{"compound": "CaAg₂SnS₄ (calcium silver tin sulfide)", "space_group": "#121", "system": "mobile holes (h⁺)", "method": "HSE06 + SOC", "highest power factor over relaxation time (300 K) [×10¹⁰ W/(m K² s)]": 21, "highest power factor over relaxation time (600 K) [×10¹⁰ W/(m K² s)]": 50, "highest power factor over relaxation time (900 K) [×10¹⁰ W/(m K² s)]": 65}